Calculated properties

With DFT-r2SCAN, we obtain for HgTl2PbBr4 [#12] (-0.5% (100) biaxial strain) a hole mass (harmonic mean over directions) of 0.532 m_e, an energy relative to the unstrained cell of 0.127 meV/atom and a mean in-plane stress, positive in tension of -0.113 GPa.
Calculations on LaMn2Si2C [#123] ((001)-layered antiferromagnetic order) with DFT-PBEsol yield a lattice constant a of 3.901 Å, a lattice constant c of 5.362 Å, a density of 6.451 g/cm³ and a mean distance to the nearest neighbour of 2.222 Å.
Calculations on Ba4Sr3MgGe4 [Pm] with vdW-DF-C09 (remark: doubtful: the gap is so narrow that the bands may be crossed or inverted) yield a calculated smallest direct gap of 0.101 eV.
Calculations on VSn2Se6 [C2/m] (+2% uniaxial strain along [010]) with PBEsol+SOC yield a magnetic moment of 0.13 μB/atom.
With DFT-r2SCAN, we obtain for Hg2Be4S3Se3 [#156] a formation energy of -0.68 eV/atom.
Calculations on BaCuSO [#47] (uniaxial strain ∥ [001]: +1.5%, transverse dimensions constant) with MACE-MPA-0 (machine-learned potential) yield an energy relative to the unstrained cell of 1.665 meV/atom and a uniaxial stress, positive in tension of 1.681 GPa.
Calculations on CClN [#129] with r2SCAN+rVV10 (remark: doubtful) yield a hole mass (harmonic mean over directions) of 4.119 m_e.
With MACE-MPA-0 (machine-learned potential), we obtain for Y6ScGaN8 [#10] (-3% (001) biaxial strain) a volume of 13.2 Å³/atom.
With TM, we obtain for MnAl6 [#63] a volume of 14.8 Å³/atom.
Calculations on CrTe3Se8 [#164] with r2SCAN+rVV10 yield a lattice constant a of 7.695 Å, a lattice constant c of 6.028 Å, a density of 5.730 g/cm³ and a mean distance to the nearest neighbour of 2.652 Å.
Calculations on HT-TiPtGe [#62] with DFT-PBEsol (remark: doubtful: the average over energy may be far from the value at the Fermi level itself, and can even change the other way) yield a density of states within about 0.4 eV of the Fermi level of 0.458 states/eV per atom.
Calculations on C8H4As2 [#14] (P = 4.5 GPa) with HSE06+D3(BJ) (remark: doubtful) yield a calculated band gap of 1.02 eV.
Calculations on PtAuPb2 [R-3m] with DFT-HSE06 (remark: doubtful: it includes the strain energy of another functional's geometry) yield a formation energy of -0.07 eV/atom.
With rVV10, we obtain for Ti2MoSe2Te4 [#156] a formation energy of -0.54 eV/atom.
With DFT (LDA), we obtain for InBi2 [P6/mmm] (+1.6% uniaxial strain along [1-100]) a density of states within about 0.2 eV of the Fermi level of 0.508 states/eV per atom and a mean Fermi velocity of 10.14 10⁵ m/s.
Calculations on NbTi2O6 [#162] with MACE-MPA-0 (machine-learned potential) yield a bulk modulus of 195 GPa.
Calculations on Hg3PbS2Se2 [#35] with revM11 yield a calculated smallest direct gap of 5.466 eV.
With DFT-PBEsol, we obtain for V6CrGe [#147] a volume of 12.9 Å³/atom.
Calculations on Pb4MnSe2Te3 [I4mm] (+2.4% biaxial strain in the (001) plane) with DFT-PBEsol (remark: not the ground state) yield a magnetic moment of 0.50 μB/atom.
Calculations on VMoSe4 [Cm] with HSE06+D3(BJ) yield a volume of 18.2 Å³/atom.
With PBEsol+D3(BJ), we obtain for AlGaS2Se [#36] ((010) biaxial strain, ε∥ = +1.6%, ε⊥ = 0) an electron effective mass of 0.43 m_e.
With DFT-r2SCAN, we obtain for VNi2 [#139] a calculated band gap of 0.00 eV.
With DFT-PBEsol, we obtain for PtPdV6Si4 [#6] (-1% [010] uniaxial strain) a density of states within about 0.4 eV of the Fermi level of 0.761 states/eV per atom, an energy relative to the unstrained cell of 0.672 meV/atom and a uniaxial stress, positive in tension of -1.394 GPa.
With DFT-r2SCAN, we obtain for Ba2Au3Sn4As [#115] a volume of 26.7 Å³/atom.